{"compound": "ordered Hf₀.₂₅Ti₀.₇₅O₂", "space_group": "C222", "system": "-1.2% [010] uniaxial strain", "method": "LDA", "volume per atom [Å³ per atom]": 11.6}